First-principles data

c-In2O3, nearest-neighbor V_In–F_i pair, on In bonded to 6 O at 2.19 Å on average, magnetization 2 μB per cell at charge 0 and 1 μB per cell at charge -1 by HSE06 hybrid DFT (remark: the same atoms are lower as another defect; one charge is never the lowest (negative U); the host also self-traps holes; such energies were too low in their lab check) -> vertical emission energy if radiative (hole capture at charge -1) 0.67 eV
rutile TiO2 with 1 Ti replaced by Ga and 1 by P in a supercell of 16 formula units, lowest-energy configuration in the search, zero-stress geometry, symmetry P1, a ≤ b along the parent rutile axes by DFT (PBEsol) (remark: not checked against measurements; the rutile cell can't hold a distortion that may lower it; undoped rutile TiO2 comes out much too soft; includes local shifts around the defects) -> mean polar displacement of Ti along a 0.021 Å, mean polar displacement of Ti along b 0.004 Å, mean polar displacement of Ti along c 0.016 Å
corundum (Al2O3), nearest-neighbor C_Al–Cl_O pair, charge +1, C1 symmetry, local vibrational mode: the 3rd highest of 3 by HSE06 at r2SCAN's lattice (remark: its lab check passed, but had no case like this; may lie within the host's longitudinal optical band) -> harmonic wavenumber 948 cm-1
gaseous IrH(acac)Cl, acac: acetylacetonate by r2SCAN-D4//ωB97X-D3(BJ) -> energy of the triplet relative to the singlet 11.4 kJ/mol
alpha-quartz SiO2, nearest-neighbor N_O–F_i pair, net spin moment: 1 μB for charge +1, 0 μB for charge 0 by DD-r2SCAN (remark: such values missed their lab check) -> vertical emission energy if radiative (electron capture at charge +1) 5.45 eV, vertical photoionization energy (electron release from charge 0) 8.79 eV, vertical emission energy if radiative (hole capture at charge 0) 1.79 eV, vertical photoionization energy (hole release from charge +1) 5.13 eV
H-covered InN(000-1) surface, reaction SiH2(g) + H* → SiH3* (insertion in a surface bond) at a surface N atom, 0.75 ML H coverage, 1.30 nm² surface cell by transition-state theory on HSE06-D3(BJ)//r2SCAN+rVV10 (remark: not checked against measurements; a higher saddle may lie on the way; a lower path may exist) -> log10 of the rate constant of crossing the barrier in s⁻¹ (from the adsorbed state, 400 °C) -12.9, log10 of the rate constant of crossing the barrier in s⁻¹ (from the adsorbed state, 550 °C) -8.1, log10 of the rate constant of crossing the barrier in s⁻¹ (from the adsorbed state, 700 °C) -4.7
beta-Ga2O3 [C2/m], F on O's site next to Fe on Ga's site, charge 0, spin 2, on the O site with 3 Ga at a mean 1.91 Å and the Ga site with 6 O at a mean 2.00 Å, about C1 symmetry, nucleus: O with 3 Ga at 1.84 to 2.03 Å and 1 Fe at 2.13 Å, 2.13 Å from the atom with the most spin by PBEsol on HSE06 geometries -> isotropic ¹⁷O hyperfine coupling a -11.4 MHz, axial ¹⁷O hyperfine coupling b (A∥ = a + 2b) -2.71 MHz, net spin on the atom (in its Voronoi cell) 0.064 electrons
the aqueous half-reaction [GeCl2(OH)2(H2O)] + 2 H⁺ + 2 e⁻ ⇌ [GeCl2(H2O)] + 2 H2O by PBE0-D3(BJ)/SMD//B3LYP-D4 with no outer waters (remark: the same calculation in ωB97M-V/SMD missed its lab check; the method's mean absolute error on like measurements is 0.38 V) -> standard reduction potential vs SHE 0.04 V
CuAl2 [I4/mcm, No. 140], unsupported 0.57-nm-thick nanosheet with (110) faces, made, 5 atomic layers, Al termination on both faces, as-cut d_12 = 1.35 Å to the subsurface Al layer, ordered Cl overlayer on the top face, coverage 4.9 atoms nm⁻², T = 300 K, I ∥ [1-1-1] by PBEsol on rescaled r2SCAN geometries (remark: not checked against measurements) -> ballistic conductance per width (Fermi level shifted by +0.2 eV) 4.11 G₀/nm
β-Si3N4(0001) (NH2: 6.0 nm⁻², NH: 6.0 nm⁻²), band of the Si-N stretch of NH2 bonded to Hf and Si (4 modes per cell) at the reacting site before the step N-H* + N-HfCl3* → (N)2HfCl2* + HCl (earlier: HfCl4 binds at N-H and loses Cl as HCl), cell covering 1.5 square nanometres by r2SCAN+rVV10 (remark: such values missed their lab check in r2SCAN+rVV10) -> harmonic wavenumber of the band's lowest mode 770 cm-1, harmonic wavenumber of the band's highest mode 841 cm-1, harmonic wavenumber (as seen by a field normal to the surface) 829 cm-1, harmonic wavenumber (as seen by a field parallel to the surface) 795 cm-1
a free-standing (112) film of 8 cation layers cut from tetragonal (P42/nmc) Hf0.5Zr0.5O2, indexed on a 3.6 × 3.6 × 5.2 Å cell, Hf and Zr in alternate planes, with 3 HCl taken up on each face per 37 Å² cell by r2SCAN+rVV10 (remark: not checked against measurements; it may have no barrier to the lower form; sensitive to the arrangement of H; only metastable) -> mean bond length of Cl bound to 1 cation (at the face with the higher vacuum level) 2.63 Å, mean Bader charge of Cl bound to 1 cation (at the face with the higher vacuum level) -0.67 e, mean bond length of Cl bound to 3 cations (at the face with the higher vacuum level) 2.73 Å, mean Bader charge of Cl bound to 3 cations (at the face with the higher vacuum level) -0.69 e, mean bond length of O bound to 3 cations (at the face with the higher vacuum level) 2.06 Å, mean Bader charge of O bound to 3 cations (at the face with the higher vacuum level) -1.29 e
Si4O5N2 (amorphous), reaction Si-N + HCl → Si-Cl + H-N of one molecule with one Si-N bond, one typical 1.73 Å Si–N bond, bonded neighbours: 2 O and 2 N for the target Si, 3 Si for the outgoing N, whose back-bonds lie at 123° and 125° to the bond by PBE0-D3(BJ) on r2SCAN+rVV10 geometries (remark: the same calculation in r2SCAN+rVV10 missed its lab check on reaction energies; a learned potential made the glass; the attacked bond doesn't fully break) -> reaction energy (from the free gas and the empty glass, negative if favourable) 0.33 eV
N_O point defect close to the interface of amorphous HfO2 on amorphous SiO2, 1.3 Å deep in the a-HfO2 layer measured from interface 1, bonded to 3 Hf by r2SCAN meta-GGA (remark: one site in one model; includes a wider rearrangement of the stack; not converged with the cell's size; an unsure charge correction; the same calculation in HSE06 missed its lab check) -> effective correlation energy U (charge +2) 1.17 eV
the gas-phase oxidative addition Ir(acac)(CO)2 + PH3 → IrH(acac)(PH2)(CO)2, acac: acetylacetonate by r2SCAN-D4//ωB97X-D3(BJ) (remark: the same calculation in ωB97M-V missed its lab check on activation energies) -> activation enthalpy at 298 K (from separated reactants, singlet path) 74.2 kJ/mol
amorphous In-Ga mixed oxide with a molar In-to-Ga ratio of 2:1, O atom (bonded to 1 In and 2 Ga; 3.93 Å from the defect) at an O vacancy holding two H (charge +2; as one H on metal and a hydroxyl; the missing O was bonded to 2 In and 1 Ga; nearest metals Ga at 1.9 Å, In at 2.2 Å, In at 2.2 Å, In at 3.4 Å and In at 3.7 Å) by r2SCAN meta-GGA (remark: such values missed their lab check; a learned potential made the glass) -> quadrupole coupling C_Q of ¹⁷O 6.17 MHz, field-gradient asymmetry η 0.49
BN [F-43m, No. 216], point defect Ti_B, charge 0, spin 1/2, about D2d symmetry, nucleus: N with 3 B at 1.52 to 1.53 Å and 1 Ti at 1.85 Å, 1.85 Å from the atom with the most spin, mean of 4 alike by r2SCAN on HSE06 geometries (remark: in a test radical the isotropic part was over 25% off the all-electron value) -> isotropic ¹⁴N hyperfine coupling a -2.76 MHz, axial ¹⁴N hyperfine coupling b (A∥ = a + 2b) 0.52 MHz
reduced-density amorphous InGaZnO4 (ρ = 5.24 g cm⁻³), In atom (bonded to 5 O; 2.65 Å from the defect) at interstitial H (charge +1; as a hydroxyl; nearest metals Zn at 2.5 Å, In at 2.7 Å, Zn at 3.0 Å, Zn at 3.1 Å and Ga at 3.4 Å) by LAK on r2SCAN geometries (remark: such values missed their lab check, which had only other elements; a learned potential made the glass; includes a lasting rearrangement of the glass) -> quadrupole coupling C_Q of ¹¹⁵In -195 MHz
MoN [Pnma, No. 62], one Br atom captured by the Mo monovacancy, Br environment: 5 Mo + 6 N, off-lattice host N by r2SCAN+rVV10 on rescaled r2SCAN geometries (remark: not checked against measurements; the small cell strains the interstitial, raising its energy; the small cell strains the trapped impurity, raising its energy) -> binding energy of interstitial Br to the vacancy (positive if they attract, without zero-point energy) 2.54 eV, binding energy of interstitial Br to the vacancy (positive if they attract, with zero-point energy from r2SCAN) 2.55 eV
a (001) superlattice of perovskite BaTiO3 and BaSnO3, 3 and 1 cation planes in turn, stress-free, space group Amm2, pseudocubic axes a ≤ b by r2SCAN+rVV10 (remark: not checked against measurements) -> lattice constant a 4.067 Å, lattice constant b 4.067 Å, lattice constant c 3.989 Å, volume per formula unit 65.97 Å³, mean bond angle at the anions that join octahedra 173.5 degrees, largest deviation of a cell angle from 90° 0.3 degrees
hydroxylated (-111) face of monoclinic-phase HfO2 with singly coordinated OH at 2.3 nm⁻² and bridging OH at 2.3 nm⁻², band of the Zr-O stretch of OH bonded to Hf and Zr (mixed with the bend of OH bonded to Hf and Zr; one mode per cell) at the reacting site after the step O-H* + ZrCl4 → O-ZrCl3* + HCl, cell covering 1.3 square nanometres by rev-vdW-DF2 (remark: such values missed their lab check in r2SCAN+rVV10; the product may have lower forms; less sure, as it couples to atoms that were held) -> harmonic wavenumber 584 cm-1
Ta2O5 (amorphous), reaction Ta-O + H2S → Ta-SH + H-O of one molecule with one Ta-O bond, for one 1.84 Å Ta–O bond chosen for its low-energy transition state, attacked Ta coordinated by 6 O, leaving O by 2 Ta, Ta–O–Ta angle 141° by r2SCAN+rVV10 (remark: barely checked against measurements; a learned potential made the glass; other bonds change too; probably about 0.2 eV too low, to judge by coupled cluster on molecules; the search is unsure in glasses with a metal; includes the molecule's move from another atom, where it may react more easily; the attacked bond doesn't fully break; a higher saddle may lie on the way) -> activation barrier (from the molecule's lowest state beside the bond) 0.75 eV
single Ni adatom at an A step (with a square microfacet) of Mg(0001) by RPBE (remark: the same calculation in r2SCAN+rVV10 missed its lab check on barriers; the adatom is metastable, as it's lower once it enters or rearranges the surface; it may sink or react before it hops) -> hopping barrier on the upper terrace 0.097 eV, hopping barrier along the step's foot 0.654 eV, barrier for descending the step by a hop, from its upper edge 0.709 eV, Ehrlich-Schwoebel barrier by a hop (descent saddle less terrace saddle) 0.514 eV, barrier for descending the step by exchange, from its upper edge 0.007 eV, Ehrlich-Schwoebel barrier by exchange (descent saddle less terrace saddle) -0.187 eV
otherwise H-covered Si(001)-2×1 with unrebonded SB steps, reaction SiCl3* + H* → SiCl2* + HCl(g) (elimination from an adsorbed fragment; the group's Cl leaves with the other site's H) at two neighbouring atoms of a step's edge (Si-SiCl3 and Si-H), 4.73 nm² cell by r2SCAN+rVV10 (remark: not checked against measurements; a lower path may exist; the path's product lies well above the lowest) -> reverse barrier (from the adsorbed products) 0.55 eV
monoclinic HfO2(010) between TiN(001) electrodes, Ti atom (bonded to 5 N at 2.05 to 2.13 Å and 1 O at 2.14 Å; bonded to the added O; 2.1 Å into the electrode from the electrode's outer plane) at interstitial O (2.3 Å into the electrode from the electrode's outer plane) in a stack by r2SCAN ΔSCF (remark: atoms' shifts narrowly missed their lab check; one small model of the interface; the stack has a lower, rebuilt form; includes a wider rearrangement of the stack; atoms move off their sites) -> core-level Ti 2p3/2 binding energy (from the Fermi level, calibrated to one measured line) 454.99 eV, core-level Ti 2p binding-energy shift (relative to the mean line inside the electrode without the defect) -0.10 eV
O vacancy near the SiO2/4H-SiC interface on the polar basal-plane faces, 3.1 Å into the amorphous SiO2 from interface 1, the Si face, (0001), of 4H-SiC against SiO2, total charge 0, reaction: Si-Si + HF → Si-F + H-Si by HSE06 hybrid DFT (remark: one path at one site in one model; not checked against measurements) -> energy of the initial state relative to the neutral site alone and HF in the gas 0.46 eV, energy of the transition state relative to the neutral site alone and HF in the gas 1.11 eV, energy of the final state relative to the neutral site alone and HF in the gas -1.32 eV
reaction Ti(CH3)* + H* → Ti* + CH4* on Si/Ti-terminated C54-TiSi2(131) (axes a < b < c) by rev-vdW-DF2 (remark: this method missed its lab check; the saddle is only one stage's, and another may be higher; DFT didn't follow the whole path) -> activation barrier from the separately adsorbed reactants 0.88 eV
V2AlC [P63/mmc, No. 194], Re hopping between interstitial positions by PBEsol on r2SCAN geometries (remark: not checked against measurements) -> migration barrier (within the (001) plane) 0.72 eV, upper bound on the migration barrier (in all three dimensions) 4.87 eV, solution energy at the highest saddle (against bulk Re) 4.96 eV
amorphous LaAlO3, reaction Al-O + H2O → Al-OH + H-O of one molecule with one Al-O bond, at one 1.78 Å bond picked as typical, with the attacked Al bonded to 4 O, and the leaving O to 2 Al and 1 La at angles of 114° and 122° to the bond by r2SCAN+rVV10 (remark: a learned potential made the glass) -> zero-point correction to the transition-state energy (relative to the free gas and the empty glass) 0.03 eV
RuAl [Pm-3m, No. 221], rearranged defect that replaces one Al with O by PBEsol + defect scattering theory (remark: not checked against measurements; it's magnetic in only some functionals) -> residual resistivity in the dilute limit 15.6 μΩ cm per at.%
Cu_Ga point defect close to the interface of amorphous Al2O3 on amorphous InGa3Zn2O8, 0.4 Å deep in the a-InGa3Zn2O8 layer measured from interface 1, bonded to 4 O by HSE06 hybrid DFT (remark: one site in one model; a broken-symmetry spin state; its depth differs with its charge) -> net spin moment (charge state +4) 2 μB, length of the Cu atom's shortest bond, to O (charge state +4) 1.839 Å, intrinsic atomic orbital (IAO) charge of the Cu atom (charge state +4) 1.31 e, largest Hirshfeld spin of one atom, on O (charge state +4) 0.98 μB
interstitial O in amorphous In-Ga oxide (In:Ga = 1:5), Fermi level at the conduction band minimum, against ½O2 by r2SCAN meta-GGA (remark: a learned potential made the glass; not checked against measurements, and a related check on crystals missed) -> standard deviation over sites of the formation energy (charge 0) 0.17 eV, standard deviation over sites of the formation energy (charge -2) 0.34 eV
an extra Br atom in amorphous Ti37Al27C36, in one cell, at the highest saddle of the easiest endless path, with nearby atoms Al 2.35, Ti 2.44, Al 2.60, Ti 2.64, Al 2.69 Å away, without zero-point energy by PBEsol on rescaled r2SCAN geometries (remark: not checked against measurements; for H in metallic glasses such barriers are mostly above the measured ones; a learned potential made the glass) -> activation energy of permeation (per atom, from Br2 gas) 3.56 eV